La₃Pt₂CuIn₃ (P6̄2m, #189); SevenNet-l3i5 (machine-learned potential); formation energy: -0.83 eV/atom
ordered Mg₀.₂₅Zn₀.₇₅Rh (R3̄m, #166); DFT-PBEsol; minimum optical phonon frequency ω_min at the Γ point (imaginary modes negative): 104.2 cm^-1
MgScIr₂Ga₂ (P3̄m1, #164); optB88-vdW; density of states N(E) averaged over approximately EF ± 0.2 eV: 0.279 states/eV per atom
RuPdSi₄ (R3̄m, #166), Al_Si center (4-fold site), 25% Al doping; r2SCAN+rVV10; density of states N(E) averaged over approximately EF ± 0.4 eV: 0.458 states/eV per atom
CaO₂ (calcium peroxide) (C2/c, #15); DFT-HSE06; calculated largest spacing between adjacent energy levels near the Fermi level: 5.303 eV; calculated occupied-unoccupied gap: 5.303 eV
TiTa2Ge6, (001) film, about 14 Å thick ({0001} on the underlying hexagonal axes), with Zr for the outermost Ta; DFT-r2SCAN; density of states N(E) averaged over approximately EF ± 0.2 eV: 0.433 states/eV per atom
ScTaFe4 (F-43m), neutral C interstitial, 24-atom cell; BEEF-vdW; density of states N(E) averaged over approximately EF ± 0.4 eV: 0.868 states/eV per atom; spin polarization P close to the Fermi level: -14.69 %; net spin magnetic moment per cell: 24.59 Bohr magnetons; largest local spin magnetic moment μ_spin: 2.039 Bohr magnetons
La2Au2Cu3Pt (Cm); DFT-r2SCAN; calculated density: 11.15 g/cc; ⟨dNN⟩: 2.676 Å; unit cell dimension a: 10.46 Å; b lattice parameter: 4.467 Å; lattice parameter c: 6.744 Å; interaxial angle β in the conventional cell: 91.84 degrees
YIr₄Ge₆ (I4̄2m, #121); DFT-PBEsol; density of states N(E) averaged over approximately EF ± 0.4 eV: 0.313 states/eV per atom; GH: 71.99 GPa; VRH-averaged elastic modulus E: 189.1 GPa; c11: 290.3 GPa; c12: 98.64 GPa; c13: 109.3 GPa
La₄MnOSe₆ (P6₃mc, #186), Hf_La center (site 1 of 2), 1 in every 8 substituted; PBEsol+U (remark: doubtful: the moment doesn't fit the electron count, so bands are partly filled on this k-mesh); net spin magnetic moment per cell: 9.237 Bohr magnetons; largest local spin magnetic moment μ_spin: 4.516 Bohr magnetons
C11b Cr₂Al (I4/mmm, #139), Ga_Al center, 1 in every 9 substituted; DFT-HSE06 (remark: doubtful: the average over energy may be far from the value at the Fermi level itself, and can even change the other way); density of states N(E) averaged over approximately EF ± 0.4 eV: 0.466 states/eV per atom
Y₆P₂Sb₃As (Cm, #8); DFT-HSE06; density of states N(E) averaged over approximately EF ± 0.4 eV: 0.113 states/eV per atom; mixing energy relative to Y₃PSb₂ and Y₃PAs₂ in the P3̄m1 structure: 10.62 meV per atom
Hf₅Se₄ (I4/m, #87), (110) slab, 14.6 Å thick film; DFT-PBEsol; electron work function: 3.50 eV
Al₄Ni (C2/m, #12); PBEsol+DMFT; maximum long-time d-shell magnetic moment in the paramagnetic phase: 0.016 Bohr magnetons; maximum equal-time d-shell moment: 0.939 Bohr magnetons; ratio of the quasiparticle effective mass to the band mass: 1.030
Ge9C (Imm2), (100) surface, 5.8 Å film; DFT-PBEsol; surface energy per unit area: 0.95 J/m^2
HfSnS₃Se (Imm2, #44), (110) slab, 5.2 Å thick film; HSE12s; ionization potential (IP): 6.50 eV